DFT results

With GGA-PBEsol, we obtain for LuAcO3 (I4/mcm) a formation energy per atom of -3.5 eV/atom.
Calculations on Ca5IrZn4 (P-1) with r²SCAN yield a formation energy per atom of -0.3 eV/atom.
Calculations on MgCr2Te4 (Fd-3m) with GGA-PBE yield a formation energy per atom of -0.4 eV/atom.
Calculations on Li2SnSe3 (P-31m) with r2SCAN+rVV10 yield a formation energy per atom of -0.9 eV/atom.
Calculations on URuB (Pnma) (without spin polarization) with r²SCAN yield a formation energy per atom of -0.3 eV/atom.
With r2SCAN+D3, we obtain for LaOBr (lanthanum oxybromide) (P4/nmm) a formation energy per atom of -3.3 eV/atom.
Calculations on Ca3Cu2Be2P4 (P-3m1) with HSE yield a formation energy per atom of -0.9 eV/atom.
Calculations on NbVS2 (Pnnm) with r²SCAN yield a formation energy per atom of -1.1 eV/atom.
With r2SCAN+U, we obtain for CrVBO7 (P1) a formation energy per atom of -2.0 eV/atom.
With r²SCAN, we obtain for CuNi2Cl7 (P-3) a formation energy per atom of -0.8 eV/atom.
With r2SCAN+D4, we obtain for PtXeF6 (P-1) a formation energy per atom of -1.1 eV/atom.
With r²SCAN, we obtain for UB2C (R-3m) a formation energy per atom of -0.5 eV/atom.